zinc-blende InAs, Co at the In position, q = -1, 3 unpaired spins, without phonon-carrier scattering; HSE06 (partly with r2SCAN force constants) + T-matrix and Boltzmann transport (remark: the same calculation in r2SCAN missed its lab check on dopants that give free carriers; the defect's scattering is probably a little low; leaves out scattering by the defect's spin or reorientation); critical defect density n_c for a 10% loss of lattice thermal conductivity (LTC) at room temperature: 3.7e+19 cm^-3; critical defect density n_c for a 50% loss of lattice thermal conductivity (LTC) at room temperature: 5.6e+20 cm^-3
rutile SnO2 in P4_2/mnm, tetragonal, Mg interstitial defect, direction-averaged, defect charge +2, carrier-phonon scattering not included; HSE06 (partly with r2SCAN force constants) + T-matrix and Boltzmann transport (remark: the same calculation in r2SCAN missed its lab check on dopants that give free carriers; the defect's scattering is probably a little low); critical defect density n_c for a 10% loss of lattice thermal conductivity (LTC) at room temperature: 1.9e+19 cm^-3; critical defect density n_c for a 50% loss of lattice thermal conductivity (LTC) at room temperature: 2.8e+20 cm^-3